Calculated properties

| crystal | symmetry | case | functional | result |
|---|---|---|---|---|
| MoSSe | - | ultrathin sheet, biaxially strained in plane by -2% | rSCAN | energy relative to the unstrained cell 12.77 meV/atom; mean in-plane stress, positive in tension -3.435 N/m |
| In4TeSe2S | P3m1 | - | LDA | energy of formation -0.5 eV per atom |
| GaTlS2 | - | ultrathin sheet, biaxially strained in plane by -1% | PBEsol | energy relative to the unstrained cell 1.804 meV/atom; mean in-plane stress, positive in tension -0.872 N/m |
| AlBN2 | P-4m2, tetragonal | -3.6% (001) biaxial strain | HSE06@PBE | calculated smallest direct gap 4.801 eV |